two-dimensional NbOBr$_{2}$ monolayer with the NbOI$_{2}$-type lattice, at -2% strain along the halogen-bridged axis with the other axis held, relaxed from a polar start; DFT-r2SCAN (remark: the same calculation in r2SCAN+rVV10 missed its lab check); polar displacement of the metals along the metal-oxygen chain axis: 0.130 Å
two-dimensional NbOCl$_{2}$ monolayer with the NbOI$_{2}$-type lattice, at +4% strain along the metal-oxygen chain axis with the other axis held, relaxed from a polar start; r²SCAN+rVV10 (remark: this method missed its lab check); polar displacement of the metals along the metal-oxygen chain axis: 0.236 Å